| Crystal | Space group | System | Functional | Remark | Result |
|---|---|---|---|---|---|
| gaseous Ti(NMe2)4(OH2) | - | - | PBE0-D3(BJ) | - | closest Ti-N separation between the central atom and its ligands 1.882 Å; largest Ti-N separation between central Ti and a ligand N 1.936 Å; r(Ti-O) between the central atom and the ligand 3.674 Å; IAO atomic charge at the Ti center 1.32 e; Q_Bader of the central Ti 2.12 e |
| 2H-tungsten(IV) sulfide | #194 | substitutional Bi impurity at the S site, atoms exchanged with reservoirs of the pure elements | HSE06 hybrid DFT | not checked against measurements | defect formation energy at mid-gap 2.72 eV; defect charge state q (E_F at midgap) -1 e; formation energy E_f of the defect with charge 0 for a Fermi level at the top of the valence band 3.31 eV; formation energy E_f of the defect with charge -1 for a Fermi level at the top of the valence band 3.51 eV |
| amorphous In-Ga oxide (In:Ga = 3:1) | - | O atom (bonded to 4 In; 2.39 Å from the defect) at interstitial H (charge -1; as H on metal; nearest metals Ga at 1.7 Å, In at 1.7 Å, Ga at 2.6 Å, In at 2.9 Å and In at 3.4 Å) | r2SCAN meta-GGA | not checked against measurements; a learned potential made the glass; usually not the lowest form at this charge; includes a lasting rearrangement of the glass; without the cell's charged background, about 0.2 eV higher per unit of positive charge; with the core hole its sign may differ | O 1s BE shift (initial state only) vs. mean O BE of the defect-free film -0.17 eV; initial-state chemical shift of the O 1s XPS binding energy from the same atom's defect-free value -0.28 eV |
| the first transition state in the aqueous cleavage of the Si-H bond of Si-H on the dimer of a nine-atom cage cut from Si(100) and capped with H (a cluster model of silicon) by F⁻ | - | 3 further explicit waters, etchant at 1 mol/L, associative path; at this point: Si-O forms and 2 H transfers | ωB97M-V/SMD//B3LYP-D4 | - | Wiberg bond index (WBI) for the Si-H bond to the departing group 0.92; central Si atomic charge (IAO) 0.27 e; q_IAO(leaving H) -0.12 e; Wiberg bond index of the forming Si–O bond 0.22 |
| (100)-(2×1) Si0.5Ge0.5 with one H on each dimer atom | - | etch step (*Ge)2(*SiH)GeH + H2O(g) + H2O(g) → (*Ge)2(*SiH)Ge(OH) + H2(g) + H2O(g) (H2O replacing H, with a second H2O as the proton's relay), in-plane supercell area: 1.22 nm2 | transition-state theory on ωB97M-V//r2SCAN+rVV10 with a CCSD(T) cluster correction | r2SCAN+rVV10 missed its lab check on barriers; one random arrangement of the alloy | lg(k/s⁻¹) at 25 °C, reactant already adsorbed -25.2; lg(k/s⁻¹) at 250 °C, reactant already adsorbed -10.0; lg(k/s⁻¹) at 600 °C, reactant already adsorbed -2.0 |
| Mg-for-Al substitution at the (10-10) 180° domain wall of wurtzite-structure AlN | - | zigzag wall with the IDB* structure, biaxial strain ⊥ c = +4%, q = -1, wall area 94 Å²/defect | r2SCAN on r2SCAN+rVV10 geometries | not checked against measurements; uncorrected for its images' field, which can attract the wall | domain-wall binding energy of the defect (positive = bound) 0.132 eV; absolute domain-to-domain energy difference of the defect 0.000 eV |
| beta-trisilicon tetranitride | - | complex formed by a substitutional O impurity at the N site and a substitutional C impurity at the Si site, charge -2, spin 1/2, on the N site with 3 Si at a mean 1.74 Å, about C1 symmetry, nucleus: Si with 4 N at 1.72 to 1.77 Å, 3.04 Å from the atom with the most spin | DD-PBE0 on HSE06 geometries | - | ∫(ρ↑ − ρ↓) dV over the atom's Voronoi cell 0.023 electrons |
| α-quartz SiO2 | P3221 | C on Si's site next to Sn on Si's site, charge 0, C1 symmetry, local vibrational mode: the 4th highest of 5, in a phonon gap | r2SCAN meta-GGA | its lab check passed, but had no case like this; the structure may be metastable in r2SCAN | ¹²C→¹³C isotope shift of the harmonic frequency for the defect's C atom -7.7 cm⁻¹ |
| zinc-blende gallium monoarsenide | - | Al interstitial defect, defects of charge +3, ignoring scattering from mobile carriers | r2SCAN + T-matrix and Boltzmann transport | this method missed its lab check on dopants that give free carriers; the defect's scattering is probably a little low | defect concentration giving Δκ_L/κ_L,0 = −10% at room temperature 1.3e+19 per cm³; defect concentration giving Δκ_L/κ_L,0 = −50% at room temperature 2.1e+20 per cm³ |
| bcc Mo(110)/O/bcc Mo(110) junction with 21.4 O atoms per nm² | - | from bottom to top, no twist between close-packed directions | r2SCAN + Landauer transport | this method missed its lab check on sharp joins of pure metals; an idealized interface; a lower structure may exist | Sharvin-corrected specific resistance 3.35 fΩ m²; R̄ 79.5 %; Landauer conductance per unit cross-sectional area 0.2373 ×10¹⁵ S/m² |
| monoclinic zirconium(IV) oxide | - | substitutional W impurity at the Zr site, charge +2, atom: O with 1 W at 1.87 Å and 2 Zr at 2.23 to 2.29 Å, 1.9 Å from the defect | PBEsol ΔSCF on r2SCAN geometries | such values missed their lab check | ΔE_B(O 1s) relative to the same site in the perfect lattice 1.23 eV; O 1s core-level shift with respect to the site-averaged pristine bulk value 1.01 eV |
| c-boron nitride | - | substitutional Al impurity at the B site, with 1 × 10²⁰ cm⁻³ of charge-neutral defects | r2SCAN + T-matrix and Boltzmann transport | this method missed its lab check | defect contribution to the mean phonon scattering rate at 3 THz 0.097 ns⁻¹; defect contribution to the mean phonon scattering rate at 4 THz 0.34 ns⁻¹; defect contribution to the mean phonon scattering rate at 6 THz 2.5 ns⁻¹; defect contribution to the mean phonon scattering rate at 8 THz 17 ns⁻¹; defect contribution to the mean phonon scattering rate at 12 THz 230 ns⁻¹; defect contribution to the mean phonon scattering rate at 16 THz 100 ns⁻¹ |
| the aqueous cleavage of the Si-H bond of Si(SiH3)F2-H (a cluster model of silicon) by OH⁻ | - | 3 further explicit waters, etchant at 1 mol/L, associative path | ωB97M-V/SMD//B3LYP-D4 | this method missed its lab check; the change with temperature is unreliable | maximum Gibbs energy rise from the reactants or any minimum to a later transition state at 80 °C 78.3 kJ mol⁻¹; per-bond log10 TST rate (rate in s⁻¹) for 1 M etchant at T = 80 °C 1.3 |
| RuAl(110) (clean surface) | - | surface Ru atom (bonded to 6 Al and 4 Ru, and to 2 Cl of the adsorbate; 0.2 Å above the adsorbate-free surface's top heavy atom) beside reacted SOCl2 (split into OS (on Al and Ru) and 2 × Cl (on Al and Ru)), surface concentration Γ = 1.00 nm⁻² | PBEsol ΔSCF on r2SCAN+rVV10 geometries | its lab check passed, but had no case like this; its calibration, in a metal, may not carry over; other products may be lower | binding energy E_b of the ruthenium 3d5/2 level with respect to the Fermi energy after calibration to one experimental line 278.85 eV |
| amorphous Al2O3 surface with an F coverage of 7.2 nm⁻² | - | ligand transfer F* + SiHCl(CH3)2 → Cl* + SiHF(CH3)2, which hands Cl to a top Al atom (originally bonded to 2 O and 2 F), in-plane supercell area: 1.11 nm2 | r2SCAN+rVV10 | this method missed its lab check on barriers; one patch of a glass that a learned potential made; the barrier may be largely the molecule's release from another site; the surface is metastable, as it has a lower form | ΔE‡ relative to the adsorbed state 0.93 eV; TS energy relative to separated reactants 0.05 eV; transition-state energy relative to the adsorbed products 0.62 eV |
| As–Nb pair (neutral atoms, isolated) | - | lowest state found, impact parameter b = 0, vs. E_cm | scalar-relativistic CCSD(T) | not checked against measurements | r_min(E = 1000 eV) 0.620 Å; r_min(E = 3000 eV) 0.4433 Å |